With r²SCAN, we obtain for intermetallic Y2CuAu4Al3 (space group P-4m2, tetragonal) a volume-normalised absorption cross-section of a small spherical particle in water over 400–700 nm of 27 μm²/μm³ and a volume-normalised absorption cross-section of a small spherical particle in water over 700–1350 nm of 4.3 μm²/μm³.

Calculations on barium zinc bismuth fluoride (BaZnBiF) (space group P4/nmm, tetragonal) with r2SCAN+rVV10 yield a volume-normalised absorption cross-section of a small spherical particle in water over 400–700 nm of 6.4 μm²/μm³ and a volume-normalised absorption cross-section of a small spherical particle in water over 700–1350 nm of 0.23 μm²/μm³.

With r²SCAN, we obtain for V (vanadium) (space group Fddd, orthorhombic) a volume-normalised absorption cross-section of a small spherical particle in water over 400–700 nm of 10 μm²/μm³ and a volume-normalised absorption cross-section of a small spherical particle in water over 700–1350 nm of 4.1 μm²/μm³.

Calculations on intermetallic ZrPtZn (space group Cmcm, orthorhombic) with r²SCAN yield a volume-normalised absorption cross-section of a small spherical particle in water over 400–700 nm of 16 μm²/μm³ and a volume-normalised absorption cross-section of a small spherical particle in water over 700–1350 nm of 6.0 μm²/μm³.

With r²SCAN, we obtain for intermetallic Sc2Pd2Ag (space group P4/mbm, tetragonal) a volume-normalised absorption cross-section of a small spherical particle in water over 400–700 nm of 22 μm²/μm³ and a volume-normalised absorption cross-section of a small spherical particle in water over 700–1350 nm of 6.6 μm²/μm³.

Calculations on intermetallic BaZn2Al2 (space group I4/mmm, tetragonal) with r²SCAN yield a volume-normalised absorption cross-section of a small spherical particle in water over 400–700 nm of 15 μm²/μm³ and a volume-normalised absorption cross-section of a small spherical particle in water over 700–1350 nm of 6.1 μm²/μm³.

With r²SCAN, we obtain for Fe2MnGa (space group I4/mmm) a volume-normalised absorption cross-section of a small spherical particle in water over 400–700 nm of 13 μm²/μm³ and a volume-normalised absorption cross-section of a small spherical particle in water over 700–1350 nm of 4.3 μm²/μm³.

With r²SCAN, we obtain for Ba3Au (space group P4/mmm) a volume-normalised absorption cross-section of a small spherical particle in water over 400–700 nm of 44 μm²/μm³ and a volume-normalised absorption cross-section of a small spherical particle in water over 700–1350 nm of 9.8 μm²/μm³.

With r2SCAN+rVV10, we obtain for Co3PtTe8 (space group C2/m) a volume-normalised absorption cross-section of a small spherical particle in water over 400–700 nm of 16 μm²/μm³ and a volume-normalised absorption cross-section of a small spherical particle in water over 700–1350 nm of 5.5 μm²/μm³.

Calculations on rubidium lithium nickel chloride (Rb2LiNiCl6) (space group P-3m1, trigonal) with r2SCAN+U+rVV10 yield a volume-normalised absorption cross-section of a small spherical particle in water over 400–700 nm of 4.1 μm²/μm³ and a volume-normalised absorption cross-section of a small spherical particle in water over 700–1350 nm of 9.3 μm²/μm³.

Calculations on intermetallic Ag7Au2In2 (space group C2/m, monoclinic) with r²SCAN yield a volume-normalised absorption cross-section of a small spherical particle in water over 400–700 nm of 24 μm²/μm³ and a volume-normalised absorption cross-section of a small spherical particle in water over 700–1350 nm of 1.9 μm²/μm³.

With r²SCAN, we obtain for intermetallic NiRhIr2 (space group C2/m, monoclinic) a volume-normalised absorption cross-section of a small spherical particle in water over 400–700 nm of 7.9 μm²/μm³ and a volume-normalised absorption cross-section of a small spherical particle in water over 700–1350 nm of 1.7 μm²/μm³.

With r²SCAN, we obtain for barium zirconium oxide (Ba2Zr6O13) (space group C2/m, monoclinic) a volume-normalised absorption cross-section of a small spherical particle in water over 400–700 nm of 4.9 μm²/μm³ and a volume-normalised absorption cross-section of a small spherical particle in water over 700–1350 nm of 14 μm²/μm³.

With r²SCAN, we obtain for Zr4SnSbN2 (space group P-6m2) a volume-normalised absorption cross-section of a small spherical particle in water over 400–700 nm of 15 μm²/μm³ and a volume-normalised absorption cross-section of a small spherical particle in water over 700–1350 nm of 5.5 μm²/μm³.

With r²SCAN, we obtain for intermetallic Ca5Rh2Sn (space group I4/mcm, tetragonal) a volume-normalised absorption cross-section of a small spherical particle in water over 400–700 nm of 20 μm²/μm³ and a volume-normalised absorption cross-section of a small spherical particle in water over 700–1350 nm of 5.7 μm²/μm³.

Calculations on Ni21Sb2P6 (space group Fm-3m, cubic) with r²SCAN yield a volume-normalised absorption cross-section of a small spherical particle in water over 400–700 nm of 15 μm²/μm³ and a volume-normalised absorption cross-section of a small spherical particle in water over 700–1350 nm of 5.6 μm²/μm³.

With r²SCAN, we obtain for manganese nickel silicide (MnNi5Si) (space group P4/mmm, tetragonal) a volume-normalised absorption cross-section of a small spherical particle in water over 400–700 nm of 14 μm²/μm³ and a volume-normalised absorption cross-section of a small spherical particle in water over 700–1350 nm of 4.6 μm²/μm³.

With r2SCAN+rVV10, we obtain for 1T-niobium diselenide a volume-normalised absorption cross-section of a small spherical particle in water over 400–700 nm of 19 μm²/μm³ and a volume-normalised absorption cross-section of a small spherical particle in water over 700–1350 nm of 6.9 μm²/μm³.

Calculations on ErAgSn (space group P63mc) with r²SCAN yield a volume-normalised absorption cross-section of a small spherical particle in water over 400–700 nm of 13 μm²/μm³ and a volume-normalised absorption cross-section of a small spherical particle in water over 700–1350 nm of 2.7 μm²/μm³.

Calculations on MgTiAgAu (space group F-43m) with r²SCAN yield a volume-normalised absorption cross-section of a small spherical particle in water over 400–700 nm of 19 μm²/μm³ and a volume-normalised absorption cross-section of a small spherical particle in water over 700–1350 nm of 6.7 μm²/μm³.

With r²SCAN, we obtain for HfPt5 (space group Cmmm) a volume-normalised absorption cross-section of a small spherical particle in water over 400–700 nm of 12 μm²/μm³ and a volume-normalised absorption cross-section of a small spherical particle in water over 700–1350 nm of 5.2 μm²/μm³.

With r²SCAN, we obtain for intermetallic Cu3Zn2Al (space group Cmmm, orthorhombic) a volume-normalised absorption cross-section of a small spherical particle in water over 400–700 nm of 16 μm²/μm³ and a volume-normalised absorption cross-section of a small spherical particle in water over 700–1350 nm of 3.9 μm²/μm³.

With r²SCAN, we obtain for Pa2O2Se (space group P-3m1) a volume-normalised absorption cross-section of a small spherical particle in water over 400–700 nm of 32 μm²/μm³ and a volume-normalised absorption cross-section of a small spherical particle in water over 700–1350 nm of 8.2 μm²/μm³.

Calculations on Ti3Ga2Al (space group Cmmm) with r²SCAN yield a volume-normalised absorption cross-section of a small spherical particle in water over 400–700 nm of 15 μm²/μm³ and a volume-normalised absorption cross-section of a small spherical particle in water over 700–1350 nm of 6.7 μm²/μm³.